Within DFT (PBE), In2B5AlN8 (P3m1) is found to have a lattice parameter along the a axis of 2.862 angstrom, a unit-cell edge length c of 19.64 angstrom, a crystallographic density Dx of 5.038 g/cm³, a mean nearest-neighbour (NN) spacing of 1.649 angstrom, a minimum first-shell coordination distance d_min of N of 1.479 angstrom and a d_max from N to its first coordination shell of 1.826 angstrom.